Relaxed structures from a DFT study of S on C's site next to interstitial F in SiC (P63mc); 4H polytype, on the C site with 4 Si at 1.88 to 1.90 Å

They can include metastable forms, forms that only their symmetry keeps from distorting, and reference structures, such as a clean host or a free molecule. Many lattices were held, and may come from another functional. Learned potentials proposed many of the starting structures, and made any amorphous part.

A supercell with the defect (79 C, 1 F, 1 S and 80 Si atoms, charge -1), relaxed in r2SCAN:
161
Lattice="-6.1558 10.6622 0 7.6948 -2.6655 -10.0772 -12.3116 -5.3311 0" pbc="T T T"
Si -6.203 -0.043 -10.053
Si -3.071 -0.02 -10.064
Si 1.569 2.659 -10.073
Si 0.003 5.338 -10.075
Si 1.606 -2.679 -10.036
Si 4.568 -2.661 -10.043
Si 0.051 -0.044 -10.047
Si -4.817 2.548 -9.988
Si -1.329 2.543 -9.986
Si -3.076 5.938 -9.835
C -6.152 -5.317 -8.196
C -3.076 -5.332 -8.196
C -7.7 -2.666 -8.194
C -4.616 -2.658 -8.203
C -1.54 -2.663 -8.196
C 1.507 -2.634 -8.151
C 4.654 -2.633 -8.162
C -9.239 -0.002 -8.189
C -6.177 -0.016 -8.17
C -3.075 -0.002 -8.181
C 0.015 0 -8.164
C 3.077 0 -8.189
C -10.77 2.664 -8.192
C -7.699 2.66 -8.196
C -4.641 2.651 -8.154
C -1.513 2.654 -8.151
C 1.547 2.668 -8.182
C -6.149 5.335 -8.195
C -0.004 5.332 -8.186
C -3.073 5.32 -8.088
Si -4.621 -6.221 -7.568
Si -6.155 -3.544 -7.578
Si -3.077 -3.547 -7.581
Si -0.003 -3.541 -7.553
Si -4.621 -0.888 -7.56
Si -1.528 -0.892 -7.555
Si 4.623 -0.882 -7.561
Si -9.238 1.776 -7.563
Si -3.076 1.77 -7.55
Si 3.079 1.772 -7.555
Si -7.688 4.439 -7.574
Si 1.536 4.443 -7.554
Si -3.077 7.148 -7.61
Si -0.002 7.12 -7.553
Si -7.71 -0.898 -7.547
Si 1.536 -0.886 -7.531
Si -6.184 1.758 -7.534
Si 0.026 1.764 -7.53
Si -4.616 4.447 -7.541
Si -1.538 4.444 -7.534
C -7.714 -6.219 -5.679
C -9.238 -3.555 -5.663
C -6.159 -3.539 -5.692
C -3.078 -3.542 -5.694
C -10.773 -0.888 -5.657
C -7.701 -0.89 -5.659
C -4.619 -0.879 -5.672
C -1.539 -0.886 -5.662
C -12.319 1.771 -5.666
C -9.231 1.774 -5.673
C -6.162 1.773 -5.654
C -3.078 1.78 -5.663
C -10.776 4.444 -5.676
C -7.68 4.431 -5.691
C -4.621 4.443 -5.657
C -6.159 7.104 -5.659
C -3.083 7.123 -5.668
C 1.536 -0.884 -5.642
C 0.003 1.776 -5.645
C -1.534 4.441 -5.647
Si -6.186 -5.324 -5.095
Si -4.617 -2.654 -5.07
Si -10.776 2.652 -5.054
Si -9.206 5.335 -5.099
Si -10.77 -2.663 -5.031
Si -7.7 -2.665 -5.046
Si -1.537 -2.666 -5.047
Si -12.312 0.001 -5.03
Si -9.233 0.002 -5.033
Si -6.16 -0.002 -5.034
Si -3.077 0.002 -5.039
Si -0.002 -0.001 -5.026
Si 3.072 -0.001 -5.033
Si -7.698 2.664 -5.034
Si -4.619 2.669 -5.04
Si -1.538 2.668 -5.029
Si -6.153 5.328 -5.04
Si -3.078 5.347 -5.049
Si -4.612 7.995 -5.038
Si -1.549 7.997 -5.043
C -7.705 -2.66 -3.161
C -4.616 -2.66 -3.183
C -6.152 -0.003 -3.154
C -3.081 0.001 -3.156
C -10.771 2.605 -3.194
C -13.853 2.666 -3.153
C -7.689 2.663 -3.15
C -4.614 2.669 -3.161
C -6.139 5.327 -3.151
C -3.074 5.331 -3.155
C -12.397 5.363 -3.246
C -9.146 5.36 -3.249
C -7.686 8.005 -3.161
C -9.253 -5.333 -3.144
C -10.774 -2.665 -3.145
C -12.314 -0.01 -3.143
C -9.225 -0.006 -3.145
C -0.01 0.002 -3.141
C -1.542 2.66 -3.146
C -4.622 7.996 -3.146
Si -10.77 6.18 -2.731
Si -10.785 -4.443 -2.516
Si -7.72 -4.433 -2.546
Si -12.316 -1.781 -2.516
Si -9.232 -1.776 -2.518
Si -6.16 -1.781 -2.527
Si -3.072 -1.778 -2.527
Si -13.85 0.892 -2.523
Si -10.768 0.874 -2.53
Si -7.684 0.889 -2.503
Si -4.616 0.896 -2.523
Si -1.548 0.887 -2.503
Si -15.39 3.546 -2.521
Si -6.153 3.548 -2.519
Si -12.299 3.564 -2.527
Si -9.242 3.562 -2.524
Si -3.078 3.555 -2.522
Si -7.667 6.23 -2.549
Si -4.607 6.218 -2.522
Si -6.156 8.888 -2.516
F -10.773 4.528 -1.843
C -6.215 -1.76 -0.659
C -4.613 0.933 -0.651
C -9.169 8.914 -0.655
C -10.789 -4.443 -0.624
C -12.31 -1.776 -0.626
C -9.236 -1.781 -0.625
C -13.857 0.87 -0.626
C -10.763 0.882 -0.63
C -7.665 0.877 -0.611
C -1.549 0.898 -0.616
C -15.406 3.544 -0.623
C -12.383 3.487 -0.584
C -9.158 3.489 -0.585
C -6.139 3.555 -0.62
C -3.072 3.556 -0.627
C -13.884 6.214 -0.633
C -7.658 6.219 -0.633
C -4.605 6.218 -0.626
C -6.156 8.885 -0.622
S -10.762 6.425 -0.5
Si -10.775 -2.663 -0.004
Si -7.697 -2.659 -0.004
Si -12.305 -0.001 -0.011
Si -9.213 0.002 -0.005
Si -0.021 0.002 0
Si -4.607 2.671 -0.006
Si -1.537 2.665 -0.004
Si -15.425 5.32 -0.005
Si -3.076 5.32 -0.003
Si -4.628 7.994 0.001
